Computed values

r²SCAN run on interstitial O at the Σ7 (321)[-111] symmetric tilt grain boundary in CsCl-type NiAl, energetically preferred site, 0.92 nm² of boundary area per solute atom finished: shortest O-Al distance from the solute = 1.81 Å, shortest O-Ni distance from the solute = 1.93 Å, Voronoi volume of the O solute = 9.3 Å³
r²SCAN run on interstitial O at the coincidence interface of Al3Sc(111) with O-terminated α-quartz SiO2(0001), lowest-energy site, one solute atom per 0.87 nm², 3:4 surface unit cell match, twist angle 30°, SiO2 strain 1.7% and 1.7% (remark: an idealized interface, with no sites tried inside the SiO2; the partner has distorted; a lower structure may exist) finished: shortest O-Al distance from the solute = 1.89 Å, shortest O-Sc distance from the solute = 2.00 Å, Bader charge of the O solute = -1.50 e, Voronoi volume of the O solute = 14.9 Å³
r²SCAN run on Σ3 (112)[1-10] symmetric tilt grain boundary in CsCl-type RhAl with interstitial O, energetically preferred site, 0.87 nm² of boundary area per solute atom finished: shortest O-Al distance from the solute = 1.80 Å, shortest O-Rh distance from the solute = 2.21 Å, Bader charge of the O solute = -1.71 e, Voronoi volume of the O solute = 9.3 Å³
r²SCAN run on interstitial O at the coincidence interface of NiAl(110) with Ta-terminated WC-type TaN(0001), most stable site, one solute atom per 1.51 nm², matched at 13:20 surface cells, rotated by 16.1°, TaN strained by 1.5% and -0.6% (remark: an idealized interface, with no sites tried inside the TaN) finished: shortest O-Al distance from the solute = 1.85 Å, shortest O-Ta distance from the solute = 2.06 Å, shortest O-Ni distance from the solute = 2.08 Å, Bader charge of the O solute = -1.48 e, Voronoi volume of the O solute = 9.8 Å³